Simulation summary

formula & case & method & remark & result \\
\hline
amorphous 57.1SnO$_{2}$·33GeO$_{2}$·9.9In$_{2}$O$_{3}$ & - & r2SCAN+rVV10 & a learned potential made the glass; this method failed its lab check; its conductivities tend to be low & Allen-Feldman thermal conductivity at 100 K 0.417 W m-1 K-1; Allen-Feldman thermal conductivity at 150 K 0.554 W m-1 K-1; Allen-Feldman thermal conductivity at 200 K 0.647 W m-1 K-1; Allen-Feldman thermal conductivity at 250 K 0.713 W m-1 K-1; Allen-Feldman thermal conductivity at 400 K 0.818 W m-1 K-1; Allen-Feldman thermal conductivity at 500 K 0.850 W m-1 K-1 \\
amorphous Nb2O5 & Ga on Nb's site & HSE06 hybrid DFT & this method failed its lab check; a learned potential made the glass; the carrier often lies away from the defect & standard deviation over sites of the -2/-3 transition level above the valence band edge 0.09 eV; standard deviation over sites of the -3/-4 transition level above the valence band edge 0.11 eV \\
amorphous 71SnO$_{2}$·29HfO$_{2}$ & - & r2SCAN+rVV10 & a learned potential made the glass & mean Born effective charge of hafnium 4.93 e; mean Born effective charge of oxygen -2.20 e; mean Born effective charge of tin 4.17 e \\
amorphous Cu$_{64}$La$_{23}$Al$_{13}$ & - & r2SCAN meta-GGA & a learned potential made the glass & mass density 6.97 g/cc \\